Simulation summary

When a 3-atom platinum cluster supported on monolayer PtSe<sub>2</sub> in the 1T phase (most stable three-dimensional or standing geometry) is calculated with r2SCAN+rVV10, the shortest Pt-Pt distance within the cluster is 2.45 Å, the shortest distance to a surface Se atom is 2.34 Å, the net Bader charge on the cluster is -0.18 e, the net Hirshfeld spin moment on the cluster is 0.0 μB and the adhesion energy against the free cluster frozen in this shape (positive if bound) is 3.81 eV.